compound; symmetry; method; formation energy [eV/atom]; experiment
orthorhombic Co7ZnB4; #38; r2SCAN meta-GGA; -0.1; -
Y2Hf3N6; C2/m; r2SCAN meta-GGA; -1.9; -
orthorhombic RbTi4Ge4Te4; #65; r2SCAN meta-GGA; -0.7; -
Ni2GaAl2; I4mm; r2SCAN meta-GGA; -0.5; -
AcNiGe2Si; I4mm; r2SCAN meta-GGA; -0.6; -
orthorhombic SbAsS3; #62; r2SCAN+rVV10; -0.2; -
tetragonal AlNb2O6; #136; r2SCAN meta-GGA; -3.0; -
rhombohedral Ca2Sc3N4; #166; DFT (PBEsol); -1.6; -
Y4ON3; Pm-3m; r2SCAN meta-GGA; -2.3; -
orthorhombic magnesium dioxide (MgO2); #58; r2SCAN meta-GGA; -1.8; MgO2 (Pa-3): formation enthalpy -148.9 kcal/mol (298 K)
monoclinic Ti2V8O15; #15; r2SCAN meta-GGA; -2.8; -
TaAlB4; P6/mmm; DFT (PBEsol); -0.4; -